When Fe_In in thortveitite-type indium digermanate (substitution level 1/8) is calculated with r2SCAN, the total spin moment m_s of the cell is 5 Bohr magnetons and the highest spin moment of any atom is 4.073 Bohr magnetons.

We ran HSE06 on Sc_Hf in K2PtCl6-type rubidium hexachlorohafnate (substitution level 1/4) (remark: doubtful) and found that its total spin moment m_s of the cell is 1 Bohr magnetons.

We ran PBEsol on In_Sn (site 1 of 4) in GeS₄SeSn₄ (Cm) (substitution level 1/12) (remark: doubtful) and found that its total spin moment m_s of the cell is 0.063 Bohr magnetons and its highest spin moment of any atom is 0.011 Bohr magnetons.

We ran r2SCAN on Pt_Sc (site 1 of 2) in Sc₂S₃ (discandium trisulfide) (Fddd) (substitution level 1/16) and found that its total spin moment m_s of the cell is 1 Bohr magnetons and its highest spin moment of any atom is 0.428 Bohr magnetons.

When a neutral Sb vacancy in CsRbAgSb (P21/m) (32-atom cell) is calculated with vdW-DF2 (remark: doubtful), the total spin moment m_s of the cell is 0.233 Bohr magnetons and the highest spin moment of any atom is 0.008 Bohr magnetons.

We ran SOGGA on Zn_V in CrVO4-type indium orthovanadate (substitution level 1/6) and found that its total spin moment m_s of the cell is 3.001 Bohr magnetons and its highest spin moment of any atom is 0.763 Bohr magnetons.

When Pb_Ta in M-type gadolinium orthotantalate (substitution level 1/4) is calculated with r2SCAN, the total spin moment m_s of the cell is 27 Bohr magnetons and the highest spin moment of any atom is 6.924 Bohr magnetons.

When neutral V_Cs (next to 6 H) in BrCs₅H₄ (C2/m) (simulation box of 30 atoms) is calculated with PBEsol+D3(BJ), the total spin moment m_s of the cell is 1 Bohr magnetons and the highest spin moment of any atom is 0.029 Bohr magnetons.

We ran r2SCAN on Ag_Cd (next to 1 S and 3 Se) in Cd₅HgS₂Se₄ (P3) (substitution level 1/15) (remark: doubtful) and found that its total spin moment m_s of the cell is 0.500 Bohr magnetons and its highest spin moment of any atom is 0.074 Bohr magnetons.

We ran r2SCANh on Cl_S (site 3 of 3) in PtS₃SeZr (P3m1) (substitution level 1/12) (remark: doubtful) and found that its total spin moment m_s of the cell is 0.500 Bohr magnetons and its highest spin moment of any atom is 0.083 Bohr magnetons.

We ran r2SCAN on Cd substituting for Li (site 2 of 2) in CsLi2YBr6 (P1) (1 in 6) and found that its total spin moment m_s of the cell is 1 Bohr magnetons and its highest spin moment of any atom is 0.400 Bohr magnetons.

We ran PBEsol on neutral Sc_Li in LiPdScSn (F4̄3m) (simulation box of 32 atoms) (remark: doubtful: the moment doesn't fit the electron count, so bands are partly filled on this k-mesh) and found that its total spin moment m_s of the cell is 1.334 Bohr magnetons and its highest spin moment of any atom is 0.496 Bohr magnetons.

We ran r2SCAN+D3(BJ) on neutral V_S (site 4 of 4) in SSeZr (P3m1) (simulation box of 36 atoms) (remark: doubtful: the moment doesn't fit the electron count, so bands are partly filled on this k-mesh) and found that its total spin moment m_s of the cell is 1.826 Bohr magnetons and its highest spin moment of any atom is 0.306 Bohr magnetons.

When Sn_Al in AlH₆NaRb₂ (Fm3̄m) (substitution level 1/4) is calculated with r2SCAN (remark: doubtful), the total spin moment m_s of the cell is 0.481 Bohr magnetons and the highest spin moment of any atom is 0.051 Bohr magnetons.

When Bi_Mn in CuMnSe₂Tl (I4̄m2) (substitution level 1/5) is calculated with r2SCAN (remark: not the ground state), the total spin moment m_s of the cell is 19 Bohr magnetons and the highest spin moment of any atom is 4.299 Bohr magnetons.

When a neutral Zn vacancy (site 2 of 2) in MgCdZn4O6 (P3) (36-atom cell) is calculated with PBEsol+SOC, the total spin moment m_s of the cell is 1.945 Bohr magnetons, the highest spin moment of any atom is 0.251 Bohr magnetons and the maximum absolute local orbital moment is 0.002 Bohr magnetons.

When a neutral H interstitial in NaAg2AlF6 (R-3) (30-atom cell) is calculated with PBEsol, the total spin moment m_s of the cell is 0.998 Bohr magnetons and the highest spin moment of any atom is 0.187 Bohr magnetons.

We ran LDA on a neutral Se-on-Pb antisite (next to 4 S and 2 Se) in Pb4SSe3 (P4/mmm) (32-atom cell) (remark: doubtful) and found that its total spin moment m_s of the cell is 0.211 Bohr magnetons and its highest spin moment of any atom is 0.137 Bohr magnetons.

When Pd_Ag (site 2 of 2) in AgO₂Pt (P2/m) (substitution level 1/6) is calculated with r2SCAN, the total spin moment m_s of the cell is 1 Bohr magnetons and the highest spin moment of any atom is 0.572 Bohr magnetons.

We ran PBEsol on Eu_La in hexagonal lanthanum sesquioxide (P3̄m1) (substitution level 1/18) and found that its total spin moment m_s of the cell is 6 Bohr magnetons and its highest spin moment of any atom is 6.047 Bohr magnetons.

We ran r2SCAN on Ga_Pb in I₄Na₂Pb (Cmmm) (substitution level 1/4) and found that its total spin moment m_s of the cell is 1 Bohr magnetons and its highest spin moment of any atom is 0.342 Bohr magnetons.

When In substituting for Pd in BaLa2PdO5 (P4/mbm) (1 in 4) is calculated with SCAN+rVV10, the total spin moment m_s of the cell is 1 Bohr magnetons and the highest spin moment of any atom is 0.693 Bohr magnetons.

When Ce substituting for W in 2H-WSe2 (P63/mmc) (1 in 8) is calculated with LDA (remark: doubtful: the moment doesn't fit the electron count, so bands are partly filled on this k-mesh), the total spin moment m_s of the cell is 0.573 Bohr magnetons and the highest spin moment of any atom is 0.078 Bohr magnetons.

When Co_Al (4-fold site) in brownmillerite-type C2A (substitution level 1/8) is calculated with r2SCAN, the total spin moment m_s of the cell is 4 Bohr magnetons and the highest spin moment of any atom is 2.806 Bohr magnetons.